First-principles data

formula; symmetry; system; functional; remark; result
MoNi2Si2; P4/mbm, #127; -; LAK; doubtful: it includes the strain energy of another functional's geometry; formation energy -0.33 eV per atom
Zr3Hf2AlC2; P3m1, #156; on the lattice of Zr3Ta2AlC2; hybrid DFT (HSE06); -; density of states within about 0.2 eV of the Fermi level 0.294 states/eV per atom
Pb8S3Se4Te; R3m; -; DFT-PBEsol; -; "shear modulus (Hill average) 30.54 GPa; Young's modulus (Hill average) 77.23 GPa; elastic constant C11 93.71 GPa; elastic constant C12 28.24 GPa; elastic constant C13 42.60 GPa"
Au5Pb; R32, #155; -; EAM (force field); -; bulk modulus 118 GPa
TiMo2SiC2; P63/mmc, #194; -; PET-OMAD-S (machine-learned potential); -; volume 11.5 Å³ per atom
KNaTl2O2; Cm; -; MACE-MPA-0 (machine-learned potential); -; volume 23.1 Å³ per atom
Cd3Se2Te; P3m1, #156; +3% biaxial strain in the (0001) plane, other dimensions held; SevenNet-0 (machine-learned potential); without LO-TO splitting; highest zone-center phonon frequency 160 cm⁻¹
La2NiSi3; Pmm2, #25; on the lattice of Sr2NiSi3; hybrid DFT (HSE06); -; density of states within about 0.2 eV of the Fermi level 0.451 states/eV per atom
Y5Ta2O12; C2/m; -; hybrid DFT (HSE06); -; volume 13.3 Å³ per atom
Na2HgBr2I2; P1; -; DFT-PBEsol; -; bulk modulus 7 GPa
ScInGaN3; P3m1, #156; at 12 GPa; DFT-PBEsol; without LO-TO splitting; highest zone-center phonon frequency 659 cm⁻¹
HfScTa2Ga2; Imma; -; WC; -; calculated band gap 0.00 eV